Relaxed structures from a DFT study of gaseous W(PF3)4; name: tetrakis(trifluorophosphine)tungsten

They can include metastable forms and fragments. An ion may have rearranged or come apart. Learned potentials proposed many of the starting structures.

The neutral form of W(PF3)4 (12 F, 4 P and 1 W atoms, singlet), relaxed in ωB97X-D3(BJ):
17
pbc="F F F"
W -0.52 -0.638 0.463
F -2.147 2.299 -0.069
P -2.308 0.867 0.508
F -2.936 1.26 1.892
F -3.639 0.485 -0.229
F 0.603 2.479 0.587
P 0.868 0.995 1.022
F 2.38 0.956 0.602
F 1.114 1.296 2.553
F 1.292 -0.178 -2.275
P -0.148 -0.112 -1.655
F -0.871 -0.945 -2.785
F -0.517 1.307 -2.216
F 2.607 -1.747 -0.287
P 1.275 -2.137 0.407
F 1.071 -3.534 -0.279
F 1.878 -2.651 1.762

The cation of W(PF3)4 (12 F, 4 P and 1 W atoms, charge +1, doublet), relaxed in ωB97X-D3(BJ):
17
pbc="F F F"
W -0.568 -0.467 0.593
F -1.791 2.56 -0.31
P -2.185 1.287 0.469
F -2.657 1.92 1.801
F -3.545 0.963 -0.192
F 1.273 2.188 -0.218
P 1.187 1.008 0.775
F 2.651 0.528 0.704
F 1.186 1.748 2.132
F 1.134 -0.134 -2.244
P -0.297 -0.276 -1.681
F -0.806 -1.521 -2.444
F -0.984 0.852 -2.479
F 2.269 -2.172 -0.129
P 1.001 -2.26 0.746
F 0.499 -3.671 0.351
F 1.632 -2.556 2.127

The anion of W(PF3)4 (12 F, 4 P and 1 W atoms, charge -1, doublet), relaxed in ωB97X-D3(BJ):
17
pbc="F F F"
W -0.495 -0.603 0.438
F -2.33 2.213 -0.107
P -2.341 0.768 0.538
F -2.932 1.255 1.931
F -3.723 0.346 -0.123
F 0.612 2.561 0.549
P 0.887 1.046 0.942
F 2.413 1.071 0.499
F 1.203 1.377 2.478
F 1.378 -0.14 -2.306
P -0.072 -0.054 -1.66
F -0.782 -0.858 -2.851
F -0.401 1.376 -2.272
F 2.599 -1.886 -0.17
P 1.186 -2.174 0.481
F 1.011 -3.591 -0.218
F 1.786 -2.709 1.853
